With r2SCAN, we obtain for a Ga atom (bonded to 5 O; 2.86 Å from the defect) at interstitial H (charge +1; as a hydroxyl; nearest metals Zn at 2.2 Å, In at 2.6 Å, Ga at 2.7 Å, In at 2.8 Å and Ga at 2.9 Å) in a-InGaZnO4 (remark: such values missed their lab check; a learned potential made the glass) a ⁷¹Ga quadrupole coupling constant (C_Q) of -11.7 MHz and a η_Q of 0.72.